Simulation summary

With r2SCAN+rVV10, we obtain for LuBi2O4Br (P4/mmm, #123) a shear modulus μ of 47 GPa and a Young's modulus E of 118 GPa.
With r2SCAN meta-GGA, we obtain for Pb3Ta2Sb2O13 (Cm, #8) a shear modulus μ of 85 GPa and a Young's modulus E of 212 GPa.
With r2SCAN+rVV10, we obtain for AuInO2 (P63/mmc) a shear modulus μ of 35 GPa and a Young's modulus E of 96 GPa.
With r2SCAN meta-GGA, we obtain for NbVB4 (Immm, #71) a shear modulus μ of 230 GPa and a Young's modulus E of 539 GPa.
With r2SCAN meta-GGA, we obtain for LiBeN (P4/nmm) a shear modulus μ of 89.3 GPa and a Young's modulus E of 219 GPa.
Calculations on VCrGaC (P63mc, #186) with r2SCAN meta-GGA yield a shear modulus μ of 119 GPa and a Young's modulus E of 285 GPa.
Calculations on Ti3PtB4 (Pmmm, #47) with DFT (PBE) yield a shear modulus μ of 177 GPa and a Young's modulus E of 424 GPa.
With r2SCAN meta-GGA, we obtain for Mg2BN2H (C2/m) a shear modulus μ of 14 GPa and a Young's modulus E of 38 GPa.
Calculations on Hf3Mo2N3 (I4/mmm, #139) (spin polarisation off) with r2SCAN meta-GGA yield a shear modulus μ of 170 GPa and a Young's modulus E of 423 GPa.
Calculations on BaMnAsF (P4/nmm, #129) with r2SCAN meta-GGA yield a shear modulus μ of 32 GPa and a Young's modulus E of 80 GPa.
With r2SCAN meta-GGA, we obtain for TiMo2C3 (P63/mmc) a shear modulus μ of 228.8 GPa and a Young's modulus E of 558 GPa.
Calculations on Cr5BeB4 (P4/m, #83) with r2SCAN meta-GGA yield a shear modulus μ of 233.4 GPa and a Young's modulus E of 555 GPa.